crystal  case  theory  remark  energy change of the surface reaction, each species adsorbed on its own [eV]
the reaction chain-C6* → CCCCC* + C* on Ir(211)  chain-C6: a chain of bare carbon atoms  rev-vdW-DF2  not checked against measurements  -0.33